DFT results

Ta2Se8I [I422] by PW91 -> computed Eg 0.0 eV [experiment: optical gap 0.25 eV (charge density wave state, full gap 2Delta, optical conductivity)]
Pt3Ni5Ge3Si5 [Pm, No. 6] by r²SCAN -> computed Eg 0.0 eV